DFT results

formula & space group & case & method & remark & result \\
\hline
intermetallic Sc$_4$Pt$_3$AuHg$_4$ & P4mm & - & r2SCAN meta-GGA & - & net spin moment 0.00 μ_B/atom \\
Rb$_2$SnCl$_2$F$_2$ (011) surface & Pnma & - & r2SCAN+rVV10 & - & E$_{surf}$ 0.17 J m⁻² \\
Ho$_3$AsSeS & P3m1 & - & r2SCAN+rVV10 & - & average volume per atom 22.3 Å³/atom \\
ThSnNSeI & Pmmn & temperature: 600, bands: hse06, carriers: holes, doping: 19 & AMSET without the carriers' screening of phonons (r2SCAN's bands fitted to HSE06's, with spin-orbit coupling) & - & p-type Seebeck coefficient S (10¹⁹ cm⁻³, 600 K, AMSET) 305 μV K⁻¹; (S²σ)_max for hole doping (AMSET, T = 600 K) 9.4 μW/(cm K²); maximum p-type power factor along the best axis at 600 K from AMSET 14.6 μW/(cm K²); AMSET p-type PF_best/PF_worst at 600 K and the optimal doping for the best axis 1000; p-type zT_max at 600 K for an assumed κ$_{lat}$ 0.45 \\
TiW3O8 & Pm & - & r2SCAN+U & - & B$_0$ 226 GPa \\
ZnIn2Te4 & I-4 & - & r2SCAN+rVV10 & - & B$_0$ 32 GPa \\
W$_{15}$O$_{37}$N$_3$ & C2/m & - & r2SCAN meta-GGA & the magnetic order is undecided & net spin moment 0.04 μ_B/atom \\
cubic BaZrO$_3$ & - & - & DFT (PBEsol) & - & net spin moment 0.00 μ_B/atom \\
PF$_3$ & Cm & nonmagnetic calculation & r2SCAN+rVV10 & - & calculated density 2.30 g/cm³; cohesive energy 4.04 eV per atom \\
indium gallium telluride In$_6$Ga$_4$Te$_{25}$ & P4/m & - & r2SCAN+rVV10 & - & net spin moment 0.00 μ_B/atom \\
intermetallic MnCo$_3$ & I4/mmm & - & r2SCAN meta-GGA & - & lowest energy among non-FM spin configurations, referenced to FM 251.2 meV per magnetic atom \\
strontium iron oxide Sr$_4$Fe$_4$O$_{11}$ & Cmmm & - & r2SCAN+U & - & net spin moment 0.00 μ_B/atom \\